Calculated properties

NaGaTe2 [I4/mcm], (101) surface, 10.4 Å film
functional: r²SCAN
remark: doubtful: it includes the strain energy of another functional's geometry
surface energy per unit area: 0.4 J/m2

rhombohedral LuScSbBi [R3m], (11-20)-oriented surface, 6.4-Å-thick slab
functional: WC
surface energy per unit area: 1.2 J/m2

high-pressure cubic palladium(II) fluoride, (001)-oriented surface, 10.5-Å-thick slab
functional: GGA-PBE
remark: doubtful: it includes the strain energy of another functional's geometry
surface energy per unit area: -0.5 J/m2

YNiSi3 [Cmmm], (100) surface, 3.9 Å film
functional: GGA-PBE
remark: doubtful: it includes the strain energy of another functional's geometry
surface energy per unit area: 1.5 J/m2

Ni2GaSb [Pmn21], (100) surface, 7.3 Å film
functional: LDA
remark: doubtful: it includes the strain energy of another functional's geometry
surface energy per unit area: 1.5 J/m2

trigonal Nb2CN [P3m1], (11-20)-oriented surface, 8.3-Å-thick slab
functional: GGA-PBE
surface energy per unit area: 1.4 J/m2

trigonal WMo2 [P-3m1], (0001)-oriented surface, 13.6-Å-thick slab
functional: GGA-PBEsol
surface energy per unit area: 3.4 J/m2

gamma-MoC [P-6m2], (11-20) surface, 7.2 Å film
functional: GGA-PBEsol
surface energy per unit area: 3.7 J/m2

InGa2PAs2 [P3m1], (11-20) surface, 8.2 Å film
functional: r²SCAN
surface energy per unit area: 0.6 J/m2

NiSb2 [Pnnm], (010) surface, 9.5 Å film
functional: r²SCAN
remark: doubtful: it includes the strain energy of another functional's geometry
surface energy per unit area: 0.8 J/m2

monoclinic TaNbO5 [Cm], (010)-oriented surface, 3.9-Å-thick slab
functional: PET-OMat-S (machine-learned potential)
surface energy per unit area: 0.5 J/m2

cubic Li3In [Fm-3m], (110)-oriented surface, 9.4-Å-thick slab
functional: GGA-PBEsol
remark: doubtful: it includes the strain energy of another functional's geometry
surface energy per unit area: 0.7 J/m2